DFT results

1. V_O in amorphous Ga-Zn-O (Ga:Zn = 2:1 at. ratio), sample-averaged: HSE06 + transition-state theory with r2SCAN prefactors (remark: a learned potential made the glass; not checked against measurements) defect diffusivity at 100 °C in charge state +2, as log10(D in cm²/s) -22.6, defect diffusivity at 200 °C in charge state +2, as log10(D in cm²/s) -18.1, defect diffusivity at 300 °C in charge state +2, as log10(D in cm²/s) -15.2, defect diffusivity at 400 °C in charge state +2, as log10(D in cm²/s) -13.2
2. interstitial H in amorphous In-Ga-Zn oxide (In:Ga:Zn = 1:1:4), 156-atom sample no. 5: DD-PBE0 + transition-state theory with r2SCAN prefactors (remark: a learned potential made the glass; the activation energy is too high, to judge by measurements) defect diffusivity at 100 °C in charge state +1, as log10(D in cm²/s) -19.1, defect diffusivity at 200 °C in charge state +1, as log10(D in cm²/s) -15.1, defect diffusivity at 300 °C in charge state +1, as log10(D in cm²/s) -12.5, defect diffusivity at 400 °C in charge state +1, as log10(D in cm²/s) -10.7